| formula | space group | case | theory | remark | result |
|---|---|---|---|---|---|
| Si(100)-(2×1), with one F on each dimer atom | - | etch step (*Si)2(*SiF)Si• + CF3I(g) → (*Si)2(*SiF)SiI + CF3(g) (the dangling bond taking I from CF3I), 1.18 nm² cell | RPBE//r²SCAN+rVV10 | r2SCAN+rVV10 missed its lab check on barriers; no saddle was found; semilocal DFT tends to lower or remove radicals' barriers | overall energy barrier (largest increase from any state to a subsequent one, including desorption) 0.00 eV |
| Ru | No. 194 | under a constant hydrostatic pressure of 4 GPa, in tension along [0001], other stresses relaxed, stress and strain counted from the hydrostatic state | r2SCAN | past the first instability in r2SCAN | true tensile stress at 10% strain 46.2 GPa; true tensile stress at 12.5% strain 52.3 GPa; true tensile stress at 15% strain 55.4 GPa; true tensile stress at 17.5% strain 56.1 GPa; true tensile stress at 20% strain 55.6 GPa; true tensile stress at 22.5% strain 54.6 GPa |
| MoOCl4* + SiH3* -> MoOCl3* + SiH3Cl* on Si-terminated tetragonal MoSi2 (112) | - | - | RPBE//rev-vdW-DF2 | this method puts whole depositions too far uphill; the surface itself rearranges | energy change of the surface reaction, each species adsorbed on its own 0.13 eV |
| ZrCl4 adsorbed on hydroxylated β-Ga2O3(010), with 5.8 terminal OH and 5.8 bridging OH per nm² | - | coverage 0.73 per nm², reacted: split into ZrCl3 (on Ga and O) and Cl (on Ga), 1 Zr-Cl bond opened | ωB97M-V//r²SCAN+rVV10 | not checked against measurements; other products may be lower | reactive adsorption energy E_ads vs. gas-phase adsorbate (more negative = stronger binding) -2.68 eV |
| amorphous oxide with a metal composition of In:Ga:Zn = 1:1:2 | - | Zn atom (bonded to 4 O at 1.90 to 2.09 Å), defect-free, quenched sample 5 | r2SCAN | such values missed their lab check; a learned potential made the glass | ⁶⁷Zn quadrupolar coupling constant C_Q 22.8 MHz; η (EFG) 0.87 |
| Ti at the Σ5 (001) twist grain boundary in fcc Rh | - | substituting on the most compressed Rh site, one solute atom per 0.72 nm² | r2SCAN | this method missed its lab check | E_seg relative to a substitutional site in bulk Rh (negative if bound) 0.04 eV |
| breakup of the gaseous Sb(NH2)⁺ ion into a singly charged antimony cation and neutral NH2 | - | - | ωB97M-V//ωB97X-D3(BJ) | not checked against measurements; an atom's spin-orbit lowering may be too small | 0 K dissociation energy 3.66 eV |
| barium-doped ZrO2 in the polar Pca2_1 phase, Ba on 3.12% of cation sites with compensating V_O on 1.56% of O sites | - | (111) film at -1% biaxial strain, one quasi-random Zr31BaO63 cell, lowest unconstrained path found for polarization reversal in 32 formula units | LDA | not checked against measurements | polarization reversal barrier 34.8 meV per formula unit |